First-principles data

According to r²SCAN+rVV10, weissbergite (TlSbS<sub>2</sub>) (space group P-1) (remark: without LO-TO splitting) has a highest-frequency Γ mode without LO–TO splitting of 336 cm-1.
At the r²SCAN+rVV10 level, La<sub>4</sub>N<sub>2</sub>Te<sub>3</sub> (space group C2/m) (remark: without LO-TO splitting) shows a highest-frequency Γ mode without LO–TO splitting of 552 cm-1.
According to r2SCAN, Sc<sub>2</sub>CaO<sub>4</sub> (space group Pnma) (remark: without LO-TO splitting) has a highest-frequency Γ mode without LO–TO splitting of 692 cm-1.
At the r²SCAN+rVV10 level, SrAsSe2F (space group P4/nmm) (remark: has imaginary modes; without LO-TO splitting) shows a highest-frequency Γ mode without LO–TO splitting of 347 cm-1.
At the r2SCAN level, Nb<sub>2</sub>Ca<sub>2</sub>O<sub>7</sub> (space group Fd-3m) (remark: has imaginary modes; without LO-TO splitting) shows a highest-frequency Γ mode without LO–TO splitting of 878 cm-1.
According to r2SCAN, Co<sub>2</sub>Ta<sub>4</sub>N (space group Fd-3m) (remark: without LO-TO splitting) has a highest-frequency Γ mode without LO–TO splitting of 599 cm-1.
At the r²SCAN+rVV10 level, BiAgSrS<sub>3</sub> (space group P2<sub>1</sub>/m) (remark: without LO-TO splitting) shows a highest-frequency Γ mode without LO–TO splitting of 270 cm-1.
According to r²SCAN+U+rVV10, TiOCl (space group Pmmn) (remark: without LO-TO splitting) has a highest-frequency Γ mode without LO–TO splitting of 598 cm-1.
At the r2SCAN level, OsMgSr₂O₆ (space group I4/m, no. 87) (remark: without LO-TO splitting) shows a highest-frequency Γ mode without LO–TO splitting of 818 cm-1.
According to r2SCAN, CaBi4Si3O13 (space group P63) (remark: without LO-TO splitting) has a highest-frequency Γ mode without LO–TO splitting of 1022 cm-1.
At the r²SCAN+rVV10 level, CuHgSI (space group Pna21) (remark: without LO-TO splitting) shows a highest-frequency Γ mode without LO–TO splitting of 351 cm-1.
According to r²SCAN+rVV10, TiNF (space group Pmmn) (remark: without LO-TO splitting) has a highest-frequency Γ mode without LO–TO splitting of 668 cm-1.
At the r2SCAN level, bilayer ruthenate Ru<sub>2</sub>Ca<sub>3</sub>O<sub>7</sub> (remark: without LO-TO splitting) shows a highest-frequency Γ mode without LO–TO splitting of 629 cm-1.
At the r2SCAN level, titanite-type AlCaSiO<sub>4</sub>F (remark: without LO-TO splitting) shows a highest-frequency Γ mode without LO–TO splitting of 979 cm-1.
At the r²SCAN+U level, CrDyTeO<sub>6</sub> (space group P-31c) (remark: without LO-TO splitting) shows a highest-frequency Γ mode without LO–TO splitting of 746 cm-1.
According to r2SCAN, AuYO<sub>3</sub> (space group Pbcm) (remark: has imaginary modes; without LO-TO splitting) has a highest-frequency Γ mode without LO–TO splitting of 704 cm-1.